At the DFT-r2SCAN level, PdNiIn3(11-20) (space group #156) (thickness t = 6.7 Å) (remark: doubtful: it includes the strain energy of another functional's geometry) shows a surface energy of 0.97 J/m2.
According to SevenNet-0 (machine-learned potential), the (111) surface of L12 Pt3Ni (space group Pm-3m) (9.0 Å film) (remark: not the ground state) has a surface energy of 1.57 J/m2.
According to PET-OMat-S (machine-learned potential), the (11-20) surface of PdNiGe (space group P3m1) (8.1 Å film) has a surface energy of 1.03 J/m2.
At the MACE-MPA-0 (machine-learned potential) level, beta-tritin tetranitride(0001) (thickness t = 5.2 Å) shows a surface energy of 1.35 J/m2.
According to DFT-PBE, the (10-10) surface plane of nickel monoaluminide (NiAl) (space group #166) (thickness t = 3.9 Å) has a surface energy of 1.57 J/m2.
At the DFT-PBE level, the (11-20) surface plane of lithium cobalt dioxide (LiCoO2) (space group #186) (thickness t = 5.7 Å) shows a surface energy of 1.84 J/m2.
According to PET-OMat-S (machine-learned potential), the (100) surface of Cd2Hg2ZnS5 (space group Imm2) (4.1 Å film) has a surface energy of 0.21 J/m2.
At the PW91 level, WRuO4(100) (space group #65) (thickness t = 3.4 Å) (remark: doubtful: it includes the strain energy of another functional's geometry) shows a surface energy of 1.92 J/m2.
According to DFT-PBEsol, TiVO4(100) (space group #113) (thickness t = 6.8 Å) has a surface energy of 0.80 J/m2.
At the DFT-r2SCAN level, Li2GaAlO4(010) (space group #12) (thickness t = 7.1 Å) (remark: doubtful: it includes the strain energy of another functional's geometry) shows a surface energy of 2.02 J/m2.
According to DFT-r2SCAN, the (100) surface of rutile VO2 (space group P42/mnm) (4.5 Å film) (remark: doubtful: it includes the strain energy of another functional's geometry) has a surface energy of 0.89 J/m2.
At the DFT-PBE level, AuAlO2(11-20) (space group #166) (thickness t = 5.8 Å) (remark: doubtful: it includes the strain energy of another functional's geometry) shows a surface energy of 1.35 J/m2.
According to PBEsol+U, ordered Mg0.5Zn0.5O(11-20) (space group #166) (thickness t = 9.0 Å) (remark: doubtful: it includes the strain energy of another functional's geometry) has a surface energy of 1.98 J/m2.
According to DFT-PBE, the (11-20) surface of PbCdTe2 (space group R-3m) (9.0 Å film) has a surface energy of 0.14 J/m2.
According to DFT-PBEsol, the (11-20) surface of CoNiCu2Al6 (space group P3m1) (4.0 Å film) has a surface energy of 1.71 J/m2.
According to DFT-r2SCAN, ilmenite sodium metabismuthate(11-20) (thickness t = 5.6 Å) has a surface energy of 0.82 J/m2.
According to PET-OMAD-S (machine-learned potential), C54 titanium disilicide(010) (space group #70) (thickness t = 10.2 Å) has a surface energy of 2.21 J/m2.
At the PET-OMat-S (machine-learned potential) level, the (101) surface of Cu2TlS2 (space group I4/mmm) (3.6 Å film) shows a surface energy of 0.28 J/m2.
According to PET-OMAD-S+D3(BJ) (machine-learned potential), Al5InP6(010) (space group #8) (thickness t = 5.9 Å) has a surface energy of 1.31 J/m2.
According to DFT-PBE, W2MoGe2Si4(110) (space group #44) (thickness t = 9.3 Å) has a surface energy of 2.25 J/m2.
At the DFT-PBEsol level, TiSiGe(001) (space group #13) (thickness t = 4.2 Å) shows a surface energy of 1.95 J/m2.
According to DFT-PBEsol, Ga3As2Sb(11-20) (space group #156) (thickness t = 8.2 Å) has a surface energy of 0.57 J/m2.
According to PET-MAD-S 1.6 (machine-learned potential), the (100) surface of WMo3N2 (space group Imm2) (4.2 Å film) has a surface energy of 2.16 J/m2.
At the DFT-PBE level, the (110) surface plane of lanthanum monoxide (LaO) (space group #225) (thickness t = 5.4 Å) (remark: doubtful: it includes the strain energy of another functional's geometry) shows a surface energy of 1.27 J/m2.
According to RPBE, Cd2ZnTe3(110) (space group #36) (thickness t = 4.4 Å) (remark: doubtful: it includes the strain energy of another functional's geometry) has a surface energy of 0.13 J/m2.
At the PET-OMat-S (machine-learned potential) level, ZrRuSi2(010) (space group #26) (thickness t = 21.2 Å) shows a surface energy of 2.14 J/m2.
At the DFT-PBE level, NaGeNO(100) (space group #29) (thickness t = 8.4 Å) (remark: doubtful: it includes the strain energy of another functional's geometry) shows a surface energy of 0.97 J/m2.
At the PET-OMat-S (machine-learned potential) level, NiFe(11-20) (space group #187) (thickness t = 6.2 Å) shows a surface energy of 2.41 J/m2.
At the WC level, Ruddlesden-Popper distrontium titanate(001) (space group #139) (thickness t = 12.5 Å) (remark: doubtful: it includes the strain energy of another functional's geometry) shows a surface energy of 0.81 J/m2.
At the DFT-PBEsol level, Sc2Ni2SnTe(11-20) (space group #160) (thickness t = 6.4 Å) shows a surface energy of 1.48 J/m2.
According to MACE-MPA-0 (machine-learned potential), Na2Zn(101) (space group #140) (thickness t = 11.2 Å) has a surface energy of 0.24 J/m2.
At the SevenNet-l3i5 (machine-learned potential) level, CaHfO2F2(11-20) (space group #160) (thickness t = 5.5 Å) shows a surface energy of 0.62 J/m2.